Computed values

With DFT (r2SCAN), we obtain for monoclinic LaBi3Te6 (P21/m, #11) an E_f of -0.65 eV atom⁻¹. With RPBE, we obtain for the (120) surface of Pd7Au4Cd (P-1) a surface energy per unit area of 0.88 J/m^2. With DFT (r2SCAN), we obtain for the orthorhombic NdCoSi2(100) surface (Cmcm, #63) (spin-unpolarized) a surface energy per unit area of 1.68 J/m^2. Calculations on the orthorhombic Mg2Cu(013) surface (Fddd, #70) with DFT (r2SCAN) yield a work function φ of 3.86 eV.